Computed values

Q: What does r2SCAN meta-GGA give for substitutional Cu at the Al site of the Σ5 (310)[001] symmetric tilt grain boundary in CsCl-type NiAl (one solute per 0.78 nm² of GB, occupying the Al site that is most compressed) (remark: not checked against measurements)?
A: The segregation energy from a substitutional site in bulk NiAl (negative if bound) is 0.17 eV.